Calculated properties

We ran r²SCAN on P substituting for O (site 4 of 4) in LiInW2O8 (C2/c) (1 in 32) and found that its total spin moment m_s of the cell is 1 μB and its maximum atom-resolved spin moment is 0.443 μB.

We ran r²SCAN on Hg substituting for Ag in NaAgC2N2 (R-3m) (1 in 4) (remark: doubtful: the moment doesn't fit the electron count, so bands are partly filled on this k-mesh) and found that its total spin moment m_s of the cell is 0.555 μB and its maximum atom-resolved spin moment is 0.020 μB.